Simulation summary

[HSE06 hybrid DFT] ZrSiO4 [I41/amd], La on Zr's site next to Y on Zr's site, charge 0, spin 1, about C1 symmetry, nucleus: La with 8 O at 2.30 to 2.48 Å, part of the defect, 4.85 Å from the atom with the most spin (remark: the defect's images may have set the spin's place): integrated spin magnetization in the atom's Voronoi volume = 0.015 electrons, s contribution to the site's PAW-sphere spin magnetisation = 0.002 electrons, atomic p spin population ρ_p (PAW sphere) = 0.016 electrons, N_d↑ − N_d↓ in the atom's PAW sphere = -0.003 electrons, f-projected spin magnetization within the atom's PAW sphere = 0.001 electrons
[HSE06-D3(BJ)//r2SCAN+rVV10 with a CCSD(T) cluster correction] β-Si3N4(0001) terminated with 6.0 NH2 and 6.0 NH groups per nm², reaction N-H* + VCl4 → N-VCl3* + HCl (first ligand exchange), in-plane supercell area 1.50 nm² (remark: not checked against measurements; other bonds change too): ΔE_des of the gaseous product = 0.71 eV
[RPBE] a single Mg adatom on Rh(111), unreacted with the surface (remark: the same calculation in r2SCAN+rVV10 missed its lab check): −E_ads, relative to the free atom (positive for stable adsorption) = 2.08 eV
[optB86b-vdW on r2SCAN geometries] Ru2Al3 [I4/mmm], Zr_Al, most stable of the symmetry-inequivalent sites, chemical-potential limits from the pure elements or the onset of spontaneous vacancies, other compounds neglected (remark: not checked against measurements): solution energy of Zr under Ru-rich conditions, relative to bulk Zr = -1.28 eV, solution energy of Zr under Al-rich conditions, relative to bulk Zr = -0.16 eV
[r2SCAN+rVV10] p(2×1)-O/W(110) (0.5 ML, threefold hollow), Ti atom (in C6H18N3Ti; bonded to 3 N, and to 2 O of the surface) of the adsorbed product of the step Ti(NMe2)4 → Ti(NMe2)3* + NMe2*, adsorbate coverage of 0.88 per nm² (remark: the product may have lower forms): shortest Ti–N bond length = 1.92 angstrom, maximum Ti–N bond length = 2.09 angstrom, length of the shortest bond from titanium to surface oxygen = 1.98 angstrom, distance from Ti to the farthest surface O atom bonded to it = 2.11 angstrom, height above the topmost non-hydrogen atom of the adsorbate-free surface = 1.6 angstrom
[r2SCAN meta-GGA] amorphous InGaZnO_x (In/Ga/Zn molar ratio 2/3/1), O atom (bonded to 3 In and 1 Ga; to 2 In and 1 Ga without the defect; 2.48 Å from the defect) at an O vacancy holding one H (charge -1; as H on metal; the missing O was bonded to 1 In, 2 Ga and 1 Zn; nearest metals Ga at 1.6 Å, Ga at 1.8 Å, Zn at 2.5 Å, In at 2.8 Å and Ga at 3.3 Å) (remark: such values missed their lab check; a learned potential made the glass; metals trap two of the electrons, and in HSE06 such forms are almost never as stable as charge +1): C_Q(¹⁷O) = 3.33 MHz, η_Q = 0.47
[LAK on r2SCAN geometries] amorphous In-Zn-O with In:Zn = 1:3, Zn atom (bonded to 4 O; 2.73 Å from the defect) at an O vacancy holding one H (charge -1; as H on metal; the missing O was bonded to 2 In and 1 Zn; nearest metals Zn at 1.9 Å, In at 2.1 Å, In at 2.2 Å, Zn at 2.6 Å and Zn at 2.9 Å) (remark: such values missed their lab check; a learned potential made the glass; it may ionize in a larger cell; metals trap two of the electrons, and in HSE06 such forms are almost never as stable as charge +1): ⁶⁷Zn quadrupole coupling C_Q (eQV_zz/h) = -24.3 MHz
[optB88-vdW on rev-vdW-DF2 geometries] uncoated ZrN(100) substrate, ordered monolayer of the thiol C8H18S (R-SH → RS* + ½ H2, R = octyl), areal density 3.82 nm⁻², 2-molecule supercell (remark: not checked against measurements): monolayer formation energy per molecule from the uncoated substrate and the vapor (negative values favorable) = -2.87 eV
[PBEsol ΔSCF on r2SCAN+rVV10 geometries] hydroxyl-covered (0001) face of alpha-Al2O3 bearing 15.3 bridged OH groups per square nanometre, C atom (in C5HF6O2, which has no bond to the surface; bonded to O and 2 C; one of 2 alike) of reacted hexafluoroacetylacetone (enol) (split into C5HF6O2 (with no bond to the surface) and H (on O)), adsorbate coverage of 0.73 per nm² (remark: not checked against measurements; other products may be lower; less sure, as electrons probably drifted into a level that the hole pulls down): core-level C 1s binding-energy shift (relative to C bonded to O and 2 C in gaseous Hhfac, a mean over 2 such atoms) = -2.79 eV
[r2SCAN+rVV10//rev-vdW-DF2] adsorbed SiN(CH3)2 reacting with adsorbed H to give adsorbed HN(CH3)2 and adsorbed Si on Si-terminated HfSi(210) (axes b < c < a) (remark: not checked against measurements): ΔE_r (each adsorbed species calculated separately) = -0.19 eV
[PBEsol on r2SCAN+rVV10 geometries] a free-standing (010) film of 6 cation layers cut from polar orthorhombic (Pca21) HfO2, polar axis c, with 2 × (O replaced by 2 F) on each face per 26 Å² cell (remark: not checked against measurements; the bare film is only metastable; it may have no barrier to the lower form; only metastable): reaction energy ΔE_r of the pristine film with HF, releasing H2O, per O replaced by 2 F (negative if favourable) = -2.361 eV
[r2SCAN meta-GGA] am-In2O3, O atom (bonded to 3 In; 3.45 Å from the defect) at an O vacancy (charge +2; the missing O was bonded to 4 In; nearest metals In at 2.1 Å, In at 2.1 Å, In at 2.6 Å, In at 3.0 Å and In at 3.5 Å) (remark: such values missed their lab check; a learned potential made the glass): C_Q(¹⁷O) = 5.33 MHz, η_Q = 0.25
[G0W0@ωB97X-D3(BJ)//ωB97X-D3(BJ)] gaseous GaMe(OSiMe3), name: methyl(trimethylsiloxo)gallium (remark: not checked against measurements): binding energy of occupied level 7 counted down from the HOMO, degenerate levels counted once = 12.1 eV, binding energy of occupied level 8 counted down from the HOMO, degenerate levels counted once = 13.4 eV, binding energy of occupied level 9 counted down from the HOMO, degenerate levels counted once = 13.8 eV, binding energy of occupied level 10 counted down from the HOMO, degenerate levels counted once = 14.2 eV, binding energy of occupied level 11 counted down from the HOMO, degenerate levels counted once = 14.5 eV, binding energy of occupied level 12 counted down from the HOMO, degenerate levels counted once = 16.3 eV
[r2SCAN meta-GGA] amorphous In-Ga-O with In:Ga = 1:5, Ga atom (bonded to 4 O; 3.67 Å from the defect) at an O vacancy (charge 0; the missing O was bonded to 1 In and 2 Ga; nearest metals In at 1.8 Å, Ga at 1.8 Å, Ga at 3.0 Å, Ga at 3.1 Å and Ga at 3.5 Å) (remark: not checked against measurements; a learned potential made the glass; with the core hole its sign may differ): initial-state Ga 1s core-level binding energy shift relative to the Ga average in the defect-free film = -0.09 eV, defect-induced initial-state shift in the Ga 1s binding energy of the same atom = -0.45 eV
[RPBE ΔSCF on r2SCAN+rVV10 geometries] bare Co(0001), Zn atom (bonded to 3 Co of the surface) of the adsorbed product of the step ZnEt* → Zn* + Et* (earlier: ZnEt2 dissociates at its bond to Et), coverage 1.19 per nm² (remark: not checked against measurements; the product may have lower forms): work-function-corrected Zn 2p3/2 core-level shift relative to Zn bonded to 2 C in gaseous ZnEt2 (adsorbate-free surface Φ added) = -2.21 eV
[r2SCAN-D4//ωB97X-D3(BJ)] product complex of the gas-phase reaction Ru(dmpd)2 + SiH(NH2)3 → RuH(dmpd) + Si(NH2)3(CH(C(CH2)(CH3))2), singlet; second reactant: a molecular model of a hydride on nitride; surface modeled: silicon nitride; dmpd: 2,4-dimethylpentadienyl (remark: not checked against measurements): H(298 K) − ΣH(free reactants, 298 K) = -3.9 kJ/mol
[binary-encounter-Bethe (BEB) theory on Hartree-Fock orbitals with an ωB97M-V threshold] gaseous BF2(OH2), name: aquadifluoroboron (remark: this method missed its lab check): total electron ionization (EI) cross-section maximum = 5.83 Å²
[r2SCAN meta-GGA] InAl3P4 [P-43m], Sr on In's site, an ordered alloy: nearest-neighbor Sr-P distance (charge state +2) = 2.91 angstrom, Sr displacement from the ideal lattice site, charge state +2 = 0.79 angstrom, nearest-neighbor Sr-P distance (charge state 0) = 2.78 angstrom, Sr displacement from the ideal lattice site, charge state 0 = 0.34 angstrom, nearest-neighbor Sr-P distance (charge state -1) = 2.79 angstrom, Sr displacement from the ideal lattice site, charge state -1 = 0.05 angstrom
[binary-encounter-Bethe (BEB) theory on Hartree-Fock orbitals with an ωB97M-V threshold] gaseous Co(CO)2(NO), name: dicarbonyl(nitrosyl)cobalt (remark: not checked against measurements; its ionization threshold is unsure; spin-contaminated): Maxwellian EII rate coefficient at kT_e = 2 eV = 4.8e-16 m³/s, Maxwellian EII rate coefficient at kT_e = 3 eV = 2.6e-15 m³/s, Maxwellian EII rate coefficient at kT_e = 5 eV = 1.3e-14 m³/s, Maxwellian EII rate coefficient at kT_e = 10 eV = 6.2e-14 m³/s
[PBEsol (partly with r2SCAN force constants) + T-matrix and Boltzmann transport] aluminium antimonide (AlSb), H_Sb, charge state 0, optimized geometry with off-center H, similar to an interstitial-vacancy complex (remark: the same calculation in r2SCAN missed its lab check; rough, as it's largely extrapolated to long waves; rough, as an atom is too loosely held to be harmonic): lattice part of the thermal conductivity at room temperature with 1 × 10²¹ defects per cm³ = 1.76 W m-1 K-1
[r2SCAN+rVV10//rev-vdW-DF2] reaction Ti(CH3CH(CH3)O)4(g) + 2 SiHCl3(g) → TiSi2(s) + 4 CH3C(CH3)O(g) + 6 HCl(g) (remark: this method missed its lab check, putting depositions too far uphill): reaction energy (electronic) = 10.89 eV, reaction free energy ΔG(T = 200 °C, p_i = 1 bar for each gas) = 5.11 eV, reaction free energy ΔG(T = 300 °C, p_i = 1 bar for each gas) = 4.05 eV, reaction free energy ΔG(T = 400 °C, p_i = 1 bar for each gas) = 3.00 eV
[r2SCAN with half a core hole] amorphous InGaZnO_x (In/Ga/Zn molar ratio 1/4/1), O atom (neighbours Ga at 1.84 Å (which has 4 O), Ga at 1.96 Å (5 O), In at 2.11 Å (5 O)), pristine structure from quench run 3, 1 eV line broadening, absolute energy scale set by the measured peak of ZnO (remark: not checked against measurements; a learned potential made the glass): O K-edge absorption cross section at the 1st of 2 peaks = 0.83 Mb, absolute height of the 2nd of 2 peaks in the oxygen K-edge absorption spectrum = 1.26 Mb
[LAK on r2SCAN geometries] amorphous InGaZnO_x (In/Ga/Zn molar ratio 1/2/1), O atom (bonded to 3 Ga at 1.81 to 2.01 Å), no defects, quench #5 (remark: such values missed their lab check; a learned potential made the glass): C_Q(¹⁷O) = 5.15 MHz
[r2SCAN meta-GGA] amorphous InGaZnO_x (In/Ga/Zn molar ratio 3/1/1), O atom (neighbours In at 2.04 Å (which has 5 O), In at 2.08 Å (6 O), In at 2.10 Å (4 O); 2.67 Å from the defect) at an O vacancy holding one H (charge -1; as H on metal; the missing O was bonded to 2 In and 2 Zn; nearest metals Zn at 1.7 Å, In at 1.9 Å, Zn at 2.2 Å, In at 2.4 Å and Zn at 3.3 Å) (remark: such values missed their lab check; a learned potential made the glass; it may ionize in a larger cell; metals trap two of the electrons, and in HSE06 such forms are almost never as stable as charge +1): C_Q(¹⁷O) = 4.60 MHz, η_Q = 0.52
[rev-vdW-DF2] reaction Ru(EtCp)(dmpd)* → Ru(dmpd)* + (EtCp)* on Ru(10-15) precovered with 5.9 CO per nm², 1.69 nm² cell, dmpd: 2,4-dimethylpentadienyl (remark: this method missed its lab check on clean surfaces' barriers; no saddle was found on the path): energy barrier of the proposed pathway from the adsorbed reactant = 0.21 eV
[DFT (PBEsol)] Mg and W co-doped wurtzite GaN (25% and 8.33% of cation sites, respectively), stress-free, one Ga32Mg12W4N48 SQS, most favourable unconstrained ferroelectric reversal path identified in a cell of 48 f.u. (remark: not checked against measurements): transition-state energy for polarization switching, relative to the initial polar state = 102.2 meV per formula unit
[RPBE//r2SCAN+rVV10] Si(110):H (1 H per top Si), etch step (*Si)SiCl3 → *SiCl + SiCl2(g) (SiCl2 leaving; once the site has reacted with 2 HCl), A_cell = 1.25 nm² (remark: not checked against measurements; may include the relief of strain in an etched pit; other bonds change too): reaction energy with the products still on the surface, before desorption = -1.30 eV
[HSE06 ΔSCF] amorphous Al2O3 on amorphous In3GaZn2O8, Al atom (bonded to 4 O at 1.73 to 1.85 Å; 2.5 Å from the defect's centre; 5.1 Å into the amorphous Al2O3 from the interface) at an O vacancy with added F (charge +1; 5.1 Å into the amorphous Al2O3 from the interface) in a stack (remark: atoms' shifts narrowly missed their lab check; one small model of the interface; the frozen core made Al's shifts 12% off in test molecules): Al 2p core-level shift with respect to the mean binding energy in the interior of a-Al2O3 without the defect = 0.49 eV
[one-shot HSE06 on r2SCAN+rVV10 orbitals and geometries] free-standing TiO2(001) thin film (rutile, P42/mnm, 10 cation layers), (2×2) surface cell of 84 Å², 4 HF adsorbed per side (remark: not checked against measurements): E_surf (mean of both faces, relative to the crystal and free HF at 0 K) = -0.1 J m-2, average adsorption energy E_ads per HF molecule, referenced to the clean slab (negative if favourable) = -1.803 eV
[r2SCAN meta-GGA] amorphous In-Ga-O with In:Ga = 3:1, Ga atom (bonded to 4 O; 3.80 Å from the defect) at an O vacancy holding one H (charge +1; as H on metal; the missing O was bonded to 2 In and 2 Ga; nearest metals Ga at 1.9 Å, In at 2.3 Å, Ga at 2.4 Å, In at 2.5 Å and Ga at 3.4 Å) (remark: such values missed their lab check; a learned potential made the glass; the structure isn't a minimum in HSE06; includes a lasting rearrangement of the glass): NQCC C_Q for Ga-71 = -11.5 MHz, η_Q = 0.68
[r2SCAN+rVV10] P21/c HfO2 co-doped with 12.5% Gd on the cation sublattice and 6.25% F on the anion sublattice, relaxed lattice parameters and positions (zero stress), one Hf28Gd4O60F4 SQS, no configurational averaging (remark: not checked against measurements): direction-averaged optical permittivity = 4.40
[r2SCAN+rVV10] OH-terminated amorphous SiO2 (4.1 OH nm⁻²), reaction O-H* + O-Al(NMe2)2* → (O)2Al(NMe2)* + HNMe2 (later ligand exchange; following O-H* + Al(NMe2)3 → O-Al(NMe2)2* + HNMe2; the grafted Al is bonded to one O and one OH of the surface), A_cell = 1.45 nm² (remark: this method missed its lab check on barriers; may be largely strain; one patch of a glass that a learned potential made; the path ends above the lowest product, and the step's own rise may be far lower): overall activation energy (maximum energy increase from any state to any later state, including desorption) = 1.89 eV